First-principles data

Q: What does HSE06 + spin-orbit coupling give for Si0.96875Sn0.03125/Si0.65625Ge0.34375 on Si(001)?
A: The electron barrier from the first layer into the second is 0.123 eV, the hole barrier from the first layer into the second is -0.219 eV, the calculated first layer's gap is 0.971 eV and the calculated second layer's gap is 0.875 eV.

Task: estimate the r2SCAN+rVV10 with HSE06 band edges result for a bilayer with MoSeS on top of MoSSe (remark: this method failed a lab check: barrier for holes).
Answer: hole barrier from the lower sheet into the upper 0.677 eV

Task: estimate the HSE06 + spin-orbit coupling result for In0.1875Al0.8125As0.1875Sb0.8125/In0.4375Al0.5625Sb on In0.1875Ga0.8125Sb(001).
Answer: electron barrier from the first layer into the second 0.027 eV, hole barrier from the first layer into the second -0.243 eV, calculated first layer's gap 1.397 eV and calculated second layer's gap 1.181 eV

Q: What does r2SCAN+rVV10 give for I4/mmm MoSi2(110) on P-3m1 Mg3Sb2(0001) (remark: this method failed a lab check: work of separation)?
A: The work of separation is 1.66 J/m².